Simulation summary

CrVO4 (P2/c) was studied in r2SCAN+U, where its conduction-band density-of-states effective mass equals 1.5 mₑ, its effective density of states in the conduction band at 300 K equals 4.5e+19 cm^-3, its CB1–CB2 separation within the CBM spin channel equals 0.08 eV, its hole mass equals 5.1 mₑ, its density of states effective mass of holes equals 11 mₑ and its valence band effective density of states N_v at 300 K equals 8.6e+20 cm^-3.